Computed values

Calculations on Sc on Al's site in wurtzite AlN (P63mc) (with the pure elements as reservoirs) with HSE06 (remark: a hybrid suits this metal reservoir poorly; not checked against measurements) yield a formation energy with Fermi level in mid gap of 0.04 eV, a most stable charge with Fermi level in mid gap of 0.00 e and a formation energy with Fermi level at valence band top (charge 0) of 0.04 eV.

With rev-vdW-DF2 with HSE06 band edges, we obtain for Ni on In's site in zinc-blende InAs (F-43m) (with the pure elements as reservoirs) (remark: not checked against measurements) a formation energy with Fermi level in mid gap of 1.39 eV and a most stable charge with Fermi level in mid gap of 0.00 e.

With HSE06, we obtain for a Ti atom occupying a Ga lattice site (Ti_{Ga}) in GaN (using elemental reference phases for the atomic chemical potentials) (remark: a hybrid suits this metal reservoir poorly; not checked against measurements) a formation energy with Fermi level in mid gap of -2.22 eV, a most stable charge with Fermi level in mid gap of 1 e, a formation energy with Fermi level at valence band top (charge +1) of -3.82 eV and a formation energy with Fermi level at valence band top (charge 0) of -0.83 eV.

Calculations on Co on Ti's site in tetragonal BaTiO3 (P4mm) (with the pure elements as reservoirs) with r2SCAN with HSE06 band edges (remark: the perfect host is probably unstable at 0 K; not checked against measurements) yield a formation energy with Fermi level in mid gap of 7.33 eV and a most stable charge with Fermi level in mid gap of -2 e.

With rev-vdW-DF2 with HSE06 band edges, we obtain for an Er atom occupying a Hf lattice site (Er_{Hf}) in HfO2 (P42/nmc, tetragonal) (using elemental reference phases for the atomic chemical potentials) (remark: the guest's 4f shell is frozen; not checked against measurements) a formation energy with Fermi level in mid gap of 0.35 eV and a most stable charge with Fermi level in mid gap of -1 e.

With r2SCAN with HSE06 band edges, we obtain for Sb on Sn's site in rutile SnO2 (P42/mnm) (with the pure elements as reservoirs) (remark: not checked against measurements) a formation energy with Fermi level in mid gap of -0.24 eV and a most stable charge with Fermi level in mid gap of 1 e.

Calculations on K on C's site in 4H-SiC (P63mc) (on the 2b site with 4 Si neighbours at a mean 1.88 Å, with the pure elements as reservoirs) with HSE06 (remark: a lower state may be missing; not checked against measurements) yield a formation energy with Fermi level in mid gap of 12.04 eV, a most stable charge with Fermi level in mid gap of 1 e, a formation energy with Fermi level at valence band top (charge +4) of 6.86 eV, a formation energy with Fermi level at valence band top (charge +3) of 7.88 eV, a formation energy with Fermi level at valence band top (charge +2) of 9.03 eV and a formation energy with Fermi level at valence band top (charge +1) of 10.47 eV.

With r2SCAN with HSE06 band edges, we obtain for a Se atom occupying an O lattice site (Se_{O}) in ZnO (using elemental reference phases for the atomic chemical potentials) (remark: not checked against measurements) a formation energy with Fermi level in mid gap of 2.87 eV and a most stable charge with Fermi level in mid gap of 0.00 e.

With r2SCAN with HSE06 band edges, we obtain for a Mg atom occupying a Ca lattice site (Mg_{Ca}) in fluorite CaF2 (using elemental reference phases for the atomic chemical potentials) (remark: not checked against measurements) a formation energy with Fermi level in mid gap of 2.12 eV and a most stable charge with Fermi level in mid gap of 0.00 e.

With HSE06, we obtain for a Cl atom occupying an O lattice site (Cl_{O}) in rutile TiO2 (using elemental reference phases for the atomic chemical potentials) (remark: not checked against measurements) a formation energy with Fermi level in mid gap of 2.25 eV, a most stable charge with Fermi level in mid gap of 1 e, a formation energy with Fermi level at valence band top (charge +1) of 0.55 eV and a formation energy with Fermi level at valence band top (charge 0) of 3.77 eV.

With rev-vdW-DF2 with HSE06 band edges, we obtain for C on N's site in wurtzite InN (P63mc) (with the pure elements as reservoirs) (remark: an unsure finite-size correction; not checked against measurements) a formation energy with Fermi level in mid gap of 3.28 eV and a most stable charge with Fermi level in mid gap of 0.00 e.

Calculations on a H atom occupying an O lattice site (H_{O}) in zircon-type ZrSiO4 (using elemental reference phases for the atomic chemical potentials) with rev-vdW-DF2 with HSE06 band edges (remark: not checked against measurements) yield a formation energy with Fermi level in mid gap of 4.54 eV and a most stable charge with Fermi level in mid gap of 1 e.

Calculations on Zn at an interstitial site (Zn_{i}) in ZrO2 (Pca21, orthorhombic) (using elemental reference phases for the atomic chemical potentials) with HSE06 (remark: a lower state may be missing; not checked against measurements) yield a formation energy with Fermi level in mid gap of 2.43 eV, a most stable charge with Fermi level in mid gap of 2 e, a formation energy with Fermi level at valence band top (charge +2) of -3.10 eV and a formation energy with Fermi level at valence band top (charge 0) of 5.50 eV.

With rev-vdW-DF2 with HSE06 band edges, we obtain for interstitial P in zinc-blende GaAs (F-43m) (with the pure elements as reservoirs) (remark: a lower state may be missing; not checked against measurements) a formation energy with Fermi level in mid gap of 3.22 eV and a most stable charge with Fermi level in mid gap of 1 e.

With rev-vdW-DF2 with HSE06 band edges, we obtain for a Zn atom occupying an In lattice site (Zn_{In}) in Al7InN8 (Cm, monoclinic) (ordered compound, μi set to the pure elements) (remark: not checked against measurements) a formation energy with Fermi level in mid gap of -0.23 eV and a most stable charge with Fermi level in mid gap of -1 e.

Calculations on K at an interstitial site (K_{i}) in B-Ta2O5 (using elemental reference phases for the atomic chemical potentials) with r2SCAN with HSE06 band edges (remark: a lower state may be missing; not checked against measurements) yield a formation energy with Fermi level in mid gap of 0.01 eV and a most stable charge with Fermi level in mid gap of 1 e.

With HSE06, we obtain for a Pb atom occupying an Al lattice site (Pb_{Al}) in CuAu-I AlGaAs2 (ordered compound, μi set to the pure elements) (remark: not checked against measurements) a formation energy with Fermi level in mid gap of 2.07 eV, a most stable charge with Fermi level in mid gap of 1 e, a formation energy with Fermi level at valence band top (charge +1) of 1.15 eV, a formation energy with Fermi level at valence band top (charge 0) of 2.63 eV and a formation energy with Fermi level at valence band top (charge -1) of 4.43 eV.

With HSE06, we obtain for a Ti atom occupying a Si lattice site (Ti_{Si}) in GeSi3 (P-4m2, tetragonal) (ordered alloy, Wyckoff 2g, site coordination 2 Si + 2 Ge, d_avg = 2.38 Å, all Δμ = 0 vs. the pure elements) (remark: a hybrid suits this metal reservoir poorly; not checked against measurements) a formation energy with Fermi level in mid gap of 1.86 eV, a most stable charge with Fermi level in mid gap of 0.00 e, a formation energy with Fermi level at valence band top (charge 0) of 1.86 eV and a formation energy with Fermi level at valence band top (charge -1) of 2.68 eV.

Calculations on a P atom occupying a Te lattice site (P_{Te}) in rhombohedral Sb2Te3 (R-3m, rhombohedral) (Wyckoff position 6c, 3-fold coordinated by Sb, mean distance 3.00 Å, elemental reservoirs) with HSE06 (remark: an unsure finite-size correction; not checked against measurements) yield a formation energy with Fermi level in mid gap of 0.60 eV, a most stable charge with Fermi level in mid gap of -1 e and a formation energy with Fermi level at valence band top (charge -1) of 0.82 eV.

With HSE06, we obtain for Ge on B's site in Al7BN8 (Cm) (an ordered alloy, with the pure elements as reservoirs) (remark: not checked against measurements) a formation energy with Fermi level in mid gap of 0.21 eV, a most stable charge with Fermi level in mid gap of 1 e, a formation energy with Fermi level at valence band top (charge +1) of -2.32 eV and a formation energy with Fermi level at valence band top (charge -1) of 5.54 eV.

Calculations on a F atom occupying an O lattice site (F_{O}) in Dy2O3 (Ia-3, cubic) (using elemental reference phases for the atomic chemical potentials) with HSE06 (remark: the guest's 4f shell is frozen; not checked against measurements) yield a formation energy with Fermi level in mid gap of -1.24 eV, a most stable charge with Fermi level in mid gap of 1 e, a formation energy with Fermi level at valence band top (charge +1) of -3.98 eV and a formation energy with Fermi level at valence band top (charge 0) of 1.02 eV.

With r2SCAN with HSE06 band edges, we obtain for a F atom occupying an O lattice site (F_{O}) in ζ-Nb2O5 (occupying 8f with 2 Nb neighbours averaging 1.94 Å, pure elements as chemical-potential references) (remark: not checked against measurements) a formation energy with Fermi level in mid gap of -1.93 eV and a most stable charge with Fermi level in mid gap of 1 e.

With HSE06, we obtain for a B atom occupying a Zr lattice site (B_{Zr}) in ZrHfO4 (P-1, triclinic) (ordered compound, μi set to the pure elements) (remark: a hybrid suits this metal reservoir poorly; not checked against measurements) a formation energy with Fermi level in mid gap of 5.40 eV, a most stable charge with Fermi level in mid gap of -1 e, a formation energy with Fermi level at valence band top (charge +3) of 4.09 eV and a formation energy with Fermi level at valence band top (charge -1) of 8.12 eV.

With r2SCAN+rVV10 with HSE06 band edges, we obtain for a Se atom occupying a N lattice site (Se_{N}) in h-BN (P63/mmc, hexagonal) (using elemental reference phases for the atomic chemical potentials) (remark: not converged with the cell's size; not checked against measurements) a formation energy with Fermi level in mid gap of 6.36 eV and a most stable charge with Fermi level in mid gap of 1 e.